First-principles data

- gas-phase dissociative electron attachment e⁻ + GeMe2(vinyl) → GeMe2⁻ + C2H3: ωB97M-V//ωB97X-D3(BJ) (remark: not checked against measurements) minimum energy thermochemically required for the reaction at 0 K 1.93 eV
- F atom elimination from GeFBr3 upon gas-phase electron capture to leave the GeBr3⁻ anion: B2GP-PLYP-D3(BJ)//ωB97X-D3(BJ) (remark: not checked against measurements) minimum energy thermochemically required for the reaction at 0 K 1.13 eV
- the gas-phase dissociative ionization e⁻ + AlMe2(nPr) → AlMe2⁺ + nPr + 2 e⁻: B2GP-PLYP-D3(BJ)//ωB97X-D3(BJ) (remark: not checked against measurements) minimum energy thermochemically required for the reaction at 0 K 9.35 eV
- dissociative (e,2e) reaction of gas-phase CClBr2I leading to neutral CClBrI and the Br⁺ ion: CCSD(T)//ωB97X-D3(BJ) minimum energy thermochemically required for the reaction at 0 K 13.90 eV
- gas-phase electron-impact dissociative ionization e + ScCl2Br → ScCl2⁺ + Br + 2e: PBE0-D3(BJ)//ωB97X-D3(BJ) (remark: not checked against measurements) minimum energy thermochemically required for the reaction at 0 K 11.56 eV
- gas-phase dissociative ionization e⁻ + CH2=C=CH2 → CH2C≡CH + H⁺ + 2 e⁻, parent molecule: allene: PBE0-D3(BJ)//ωB97X-D3(BJ) minimum energy thermochemically required for the reaction at 0 K 17.40 eV
- gas-phase dissociative electron attachment e⁻ + TiCl3(SMe) → TiCl2(SMe) + Cl⁻: ωB97M-V//ωB97X-D3(BJ) (remark: not checked against measurements; unsure, as CCSD(T) disagrees) minimum energy thermochemically required for the reaction at 0 K 0.24 eV
- dissociative electron attachment to gas-phase GeH2(OH) producing GeH2⁻ and OH: ωB97M-V//ωB97X-D3(BJ) (remark: not checked against measurements) minimum energy thermochemically required for the reaction at 0 K 2.06 eV
- gas-phase ion-pair formation e⁻ + Mo(allyl)(CO) → Mo(allyl)⁻ + CO⁺ + e⁻: r2SCAN-D4//ωB97X-D3(BJ) (remark: not checked against measurements; a ground state's spin is unsure) minimum energy thermochemically required for the reaction at 0 K 15.02 eV
- the gas-phase dissociative ionization e⁻ + ScCl2(OMe) → ScCl2 + OCH3⁺ (rearranged) + 2 e⁻: r2SCAN-D4//ωB97X-D3(BJ) (remark: not checked against measurements) minimum energy thermochemically required for the reaction at 0 K 12.43 eV
- gas-phase electron-impact dissociative ionization e + SeOF → SeF⁺ + O + 2e: ωB97M-V//ωB97X-D3(BJ) (remark: not checked against measurements) minimum energy thermochemically required for the reaction at 0 K 14.06 eV
- gas-phase dissociative ionization e⁻ + IrMeCl2 → IrCl2 + CH3⁺ + 2 e⁻: ωB97M-V//ωB97X-D3(BJ) (remark: not checked against measurements) minimum energy thermochemically required for the reaction at 0 K 11.98 eV
- Br atom elimination from SbHBr2 upon gas-phase electron capture to leave the SbHBr⁻ anion: B2GP-PLYP-D3(BJ)//ωB97X-D3(BJ) (remark: not checked against measurements) minimum energy thermochemically required for the reaction at 0 K 1.08 eV
- gas-phase dissociative electron attachment e⁻ + MoO2(Me-amd) → MoO(Me-amd) + O⁻, Me-amd: N,N'-dimethylacetamidinato: PBE0-D3(BJ)//ωB97X-D3(BJ) (remark: not checked against measurements) minimum energy thermochemically required for the reaction at 0 K 5.33 eV
- formation of the N2⁺/W(CO)5⁻ ion pair in electron collisions with free W(CO)5(N2) molecules: r2SCAN-D4//ωB97X-D3(BJ) (remark: not checked against measurements) minimum energy thermochemically required for the reaction at 0 K 14.30 eV
- gas-phase dissociative ionization e⁻ + Sb(NMe2)2 → Sb(NMe2) + NMe2⁺ + 2 e⁻: PBE0-D3(BJ)//ωB97X-D3(BJ) (remark: not checked against measurements; a ground state's spin is unsure; the ion is taken intact, though it has a lower isomer) minimum energy thermochemically required for the reaction at 0 K 10.68 eV
- gas-phase dissociative electron attachment e⁻ + OiPr → iPr⁻ + O, parent molecule: isopropoxyl radical: PBE0-D3(BJ)//ωB97X-D3(BJ) (remark: not checked against measurements) minimum energy thermochemically required for the reaction at 0 K 4.30 eV
- O⁻ formation from gaseous Re(O)H by electron-induced ion-pair dissociation, leaving ReH⁺: PBE0-D3(BJ)//ωB97X-D3(BJ) (remark: not checked against measurements; includes a large, rough spin-orbit shift; a ground state's spin is unsure) minimum energy thermochemically required for the reaction at 0 K 12.22 eV
- gas-phase dissociative ionization e⁻ + ZrCl3(OiPr) → ZrCl3⁺ + OiPr + 2 e⁻: PBE0-D3(BJ)//ωB97X-D3(BJ) (remark: not checked against measurements) minimum energy thermochemically required for the reaction at 0 K 12.77 eV
- O⁻ formation from gaseous CF3O by electron-induced ion-pair dissociation, leaving CF3⁺, parent molecule: trifluoromethoxy radical: PBE0-D3(BJ)//ωB97X-D3(BJ) (remark: not checked against measurements) minimum energy thermochemically required for the reaction at 0 K 11.89 eV
- the gas-phase ion-pair formation e⁻ + HfCl(NH2) → HfCl⁺ + NH2⁻ + e⁻: PBE0-D3(BJ)//ωB97X-D3(BJ) (remark: not checked against measurements; the spin-orbit correction may lower a closed shell slightly too much) minimum energy thermochemically required for the reaction at 0 K 10.90 eV
- gas-phase dissociative electron attachment e⁻ + ZnMe2(NCMe) → ZnMe(NCMe) + CH3⁻, NCMe: acetonitrile: ωB97M-V//ωB97X-D3(BJ) (remark: not checked against measurements) minimum energy thermochemically required for the reaction at 0 K 3.12 eV
- gas-phase dissociative electron attachment e⁻ + CoEt(CO)3 → Co(CO)3 + C2H5⁻: ωB97M-V//ωB97X-D3(BJ) (remark: not checked against measurements; the double hybrid and the other functionals disagree) minimum energy thermochemically required for the reaction at 0 K 1.92 eV
- gas-phase dissociative electron attachment e⁻ + PO(OMe)2 → P(OMe)2⁻ + O: r2SCAN-D4//ωB97X-D3(BJ) (remark: not checked against measurements) minimum energy thermochemically required for the reaction at 0 K 5.11 eV
- the gas-phase dissociative electron attachment e⁻ + IrCp(CO)(SMe2) → Ir(CO)(SMe2) + Cp⁻: ωB97M-V//ωB97X-D3(BJ) (remark: not checked against measurements) minimum energy thermochemically required for the reaction at 0 K 1.73 eV
- the gas-phase ion-pair formation e⁻ + RhCl(PF3) → RhCl⁺ + PF3⁻ + e⁻: CCSD(T)//ωB97X-D3(BJ) (remark: not checked against measurements; a ground state's spin is unsure) minimum energy thermochemically required for the reaction at 0 K 11.30 eV
- gas-phase ion-pair process e⁻ + PH2(SH) → PH2⁺ + SH⁻ + e⁻: CCSD(T)//ωB97X-D3(BJ) (remark: not checked against measurements) minimum energy thermochemically required for the reaction at 0 K 10.28 eV
- gas-phase DEA channel BCl3(NH3) + e⁻ → BCl2(NH3)⁻ (as loosely bound fragments) + Cl: r2SCAN-D4//ωB97X-D3(BJ) (remark: not checked against measurements) minimum energy thermochemically required for the reaction at 0 K 4.55 eV
- gas-phase ion-pair formation e⁻ + MoCl3(PMe3)2 → MoCl3(PMe3)⁻ + PMe3⁺ + e⁻: r2SCAN-D4//ωB97X-D3(BJ) (remark: not checked against measurements) minimum energy thermochemically required for the reaction at 0 K 6.96 eV
- gas-phase dissociative electron attachment e⁻ + Ti(NCO)(OMe)3 → Ti(OMe)3⁻ + NCO: B2GP-PLYP-D3(BJ)//ωB97X-D3(BJ) (remark: not checked against measurements) minimum energy thermochemically required for the reaction at 0 K 4.66 eV
- gas-phase dissociative ionization e⁻ + Ta(NtBu)(NH2)3 → Ta(NH2)3 + NtBu⁺ (rearranged) + 2 e⁻: r2SCAN-D4//ωB97X-D3(BJ) (remark: not checked against measurements) minimum energy thermochemically required for the reaction at 0 K 12.04 eV
- gas-phase dissociative ionization e⁻ + MoCp2(OH)2 → MoCp2(OH)⁺ + OH + 2 e⁻: PBE0-D3(BJ)//ωB97X-D3(BJ) (remark: not checked against measurements) minimum energy thermochemically required for the reaction at 0 K 8.48 eV